Computed values

TiZr<sub>2</sub>V (F-43m), with the lattice vectors of TiNb<sub>2</sub>V; PBEsol+SOC; density of electronic states g(E) within roughly 0.2 eV on either side of the Fermi level 1.757 states/eV per atom
TiRhAs (F-43m); PET-OMat-S (machine-learned potential); compression modulus 136 GPa